Computed values

1. gas-phase reaction MoCl4(NMe2) → MoCl3(NMe2) + Cl: ωB97M(2)//PBE0-D3(BJ) bond dissociation enthalpy at 298 K 234.9 kJ/mol
2. gas-phase reaction Ge(iPr)Cl3 → GeCl3 + iPr: ωB97M(2)//PBE0-D3(BJ) bond dissociation enthalpy at 298 K 322.2 kJ/mol
3. gas-phase reaction WO(OiPr)4 → WO(OiPr)3 + OiPr: ωB97M-V//PBE0-D3(BJ) (remark: not checked against measurements) bond dissociation enthalpy at 298 K 363.8 kJ/mol, Gibbs energy of reaction at 298 K and 1 bar 300 kJ/mol, Gibbs energy of reaction at 500 K and 1 bar 255 kJ/mol, Gibbs energy of reaction at 700 K and 1 bar 210 kJ/mol
4. gas-phase reaction Ir(MeCp)(cod) → Ir(MeCp) + cod, cod: 1,5-cyclooctadiene: PBE0-D3(BJ) (remark: not checked against measurements) bond dissociation enthalpy at 298 K 502.6 kJ/mol, reaction entropy at 298 K and 1 bar 231 J/(mol K)
5. gas-phase reaction SnH3(NH2) → SnH3 + NH2: ωB97M-V//PBE0-D3(BJ) (remark: not checked against measurements) bond dissociation enthalpy at 298 K 308.7 kJ/mol, Gibbs energy of reaction at 298 K and 1 bar 266 kJ/mol, Gibbs energy of reaction at 500 K and 1 bar 236 kJ/mol, Gibbs energy of reaction at 700 K and 1 bar 207 kJ/mol
6. gas-phase reaction Mo(NtBu)2(OiPr)2 → Mo(NtBu)2(OiPr) + OiPr: ωB97M(2)//PBE0-D3(BJ) (remark: not checked against measurements) bond dissociation enthalpy at 298 K 396.9 kJ/mol
7. the gas-phase reaction TaF4(NMe2) → TaF4 + NMe2: ωB97M(2)//PBE0-D3(BJ) (remark: not checked against measurements) bond dissociation enthalpy at 298 K 368.3 kJ/mol
8. gas-phase reaction SbH2Cl → SbH2 + Cl: ωB97M-V//PBE0-D3(BJ) bond dissociation enthalpy at 298 K 316.2 kJ/mol, Gibbs energy of reaction at 298 K and 1 bar 280 kJ/mol, Gibbs energy of reaction at 500 K and 1 bar 256 kJ/mol, Gibbs energy of reaction at 700 K and 1 bar 231 kJ/mol
9. gas-phase reaction MgCp(OEt) → MgCp + OEt: ωB97M(2)//PBE0-D3(BJ) (remark: not checked against measurements) bond dissociation enthalpy at 298 K 383.8 kJ/mol
10. the gas-phase reaction AlMe2(OH) → AlMe2 + OH: ωB97M-V//PBE0-D3(BJ) (remark: not checked against measurements) bond dissociation enthalpy at 298 K 552.9 kJ/mol, Gibbs energy of reaction at 298 K and 1 bar 510 kJ/mol, Gibbs energy of reaction at 500 K and 1 bar 480 kJ/mol, Gibbs energy of reaction at 700 K and 1 bar 451 kJ/mol
11. gas-phase reaction TiCl2(OiPr)2 → TiCl(OiPr)2 + Cl: ωB97M(2)//PBE0-D3(BJ) bond dissociation enthalpy at 298 K 411.4 kJ/mol
12. gas-phase reaction Cu(acac)(NH3) → Cu(acac) + NH3, acac: acetylacetonato: CCSD(T)//PBE0-D3(BJ) bond dissociation enthalpy at 298 K 119.7 kJ/mol
13. gas-phase reaction TiCpCl3 → TiCl3 + Cp: CCSD(T)//PBE0-D3(BJ) (remark: not checked against measurements) bond dissociation enthalpy at 298 K 329.9 kJ/mol
14. the gas-phase reaction BaCl2 → BaCl + Cl: r2SCAN-D4//PBE0-D3(BJ) (remark: not checked against measurements) bond dissociation enthalpy at 298 K 491.7 kJ/mol
15. gas-phase reaction Cu(iPr-amd) → Cu + iPr-amd, iPr-amd: N,N'-diisopropylacetamidinato: r2SCAN-D4//PBE0-D3(BJ) (remark: not checked against measurements) bond dissociation enthalpy at 298 K 259.9 kJ/mol
16. gas-phase reaction SnBr4 → SnBr3 + Br: ωB97M-V//PBE0-D3(BJ) bond dissociation enthalpy at 298 K 279.6 kJ/mol, Gibbs energy of reaction at 298 K and 1 bar 234 kJ/mol, Gibbs energy of reaction at 500 K and 1 bar 202 kJ/mol, Gibbs energy of reaction at 700 K and 1 bar 170 kJ/mol
17. gas-phase reaction SeCl(hmds) → SeCl + hmds, hmds: bis(trimethylsilyl)amido: ωB97M(2)//PBE0-D3(BJ) (remark: not checked against measurements) bond dissociation enthalpy at 298 K 289.9 kJ/mol
18. the gas-phase reaction Zr(NMe2)4(NH2Me) → Zr(NMe2)4 + MeNH2: CCSD(T)//PBE0-D3(BJ) (remark: not checked against measurements) bond dissociation enthalpy at 298 K 56.9 kJ/mol
19. the gas-phase reaction TiCl4(thf) → TiCl4 + THF, thf: tetrahydrofuran: PBE0-D3(BJ) (remark: not checked against measurements) bond dissociation enthalpy at 298 K 51.2 kJ/mol, reaction entropy at 298 K and 1 bar 161 J/(mol K)
20. gas-phase reaction Ti(C5Me5)(OH)3 → Ti(C5Me5)(OH)2 + OH: ωB97M(2)//PBE0-D3(BJ) (remark: not checked against measurements) bond dissociation enthalpy at 298 K 418.2 kJ/mol
21. gas-phase reaction Fe(dmbd)(CO)3 → Fe(dmbd)(CO)2 + CO, dmbd: 2,3-dimethylbutadiene: r2SCAN-D4//PBE0-D3(BJ) (remark: this method missed its lab check; a ground state's spin is unsure) bond dissociation enthalpy at 298 K 224.2 kJ/mol
22. gas-phase reaction SnF4(CO) → SnF4 + CO: CCSD(T)//PBE0-D3(BJ) (remark: not checked against measurements) bond dissociation enthalpy at 298 K 20.5 kJ/mol
23. gas-phase reaction GaMe2(tBu) → GaMe2 + tBu: ωB97M-V//PBE0-D3(BJ) (remark: not checked against measurements) bond dissociation enthalpy at 298 K 266.4 kJ/mol, Gibbs energy of reaction at 298 K and 1 bar 214 kJ/mol, Gibbs energy of reaction at 500 K and 1 bar 177 kJ/mol, Gibbs energy of reaction at 700 K and 1 bar 141 kJ/mol
24. the gas-phase reaction Mg(dmap)2 → Mg(dmap) + dmap, dmap: 1-dimethylamino-2-propoxo: r2SCAN-D4//PBE0-D3(BJ) (remark: not checked against measurements) bond dissociation enthalpy at 298 K 445.5 kJ/mol
25. gas-phase reaction Fe(CO)4(PMe3) → Fe(CO)3(PMe3) + CO: CCSD(T)//PBE0-D3(BJ) (remark: a ground state's spin is unsure; the program warned about an electronic state) bond dissociation enthalpy at 298 K 196.5 kJ/mol
26. gas-phase reaction TaCl4(NC4H8) → TaCl4 + NC4H8, NC4H8: pyrrolidino: PBE0-D3(BJ) (remark: not checked against measurements) bond dissociation enthalpy at 298 K 304.0 kJ/mol, reaction entropy at 298 K and 1 bar 195 J/(mol K)
27. gas-phase reaction SiF4(NCMe) → SiF4 + MeCN, NCMe: acetonitrile: CCSD(T)//PBE0-D3(BJ) (remark: not checked against measurements; a ligand is only loosely held) bond dissociation enthalpy at 298 K 10.5 kJ/mol
28. gas-phase reaction LaCp3(SMe2) → LaCp3 + Me2S: CCSD(T)//PBE0-D3(BJ) (remark: not checked against measurements) bond dissociation enthalpy at 298 K 72.1 kJ/mol
29. gas-phase reaction SiCl3(OiPr) → SiCl2(OiPr) + Cl: CCSD(T)//PBE0-D3(BJ) bond dissociation enthalpy at 298 K 467.5 kJ/mol
30. the gas-phase reaction V(SMe)4 → V(SMe)3 + SMe: ωB97M(2)//PBE0-D3(BJ) (remark: not checked against measurements) bond dissociation enthalpy at 298 K 287.1 kJ/mol
31. gas-phase reaction Ti(C5Me5)Cl3 → Ti(C5Me5)Cl2 + Cl: ωB97M-V//PBE0-D3(BJ) bond dissociation enthalpy at 298 K 352.8 kJ/mol, Gibbs energy of reaction at 298 K and 1 bar 308 kJ/mol, Gibbs energy of reaction at 500 K and 1 bar 279 kJ/mol, Gibbs energy of reaction at 700 K and 1 bar 250 kJ/mol
32. gas-phase reaction TiCl3(OEt) → TiCl2(OEt) + Cl: ωB97M(2)//PBE0-D3(BJ) bond dissociation enthalpy at 298 K 392.7 kJ/mol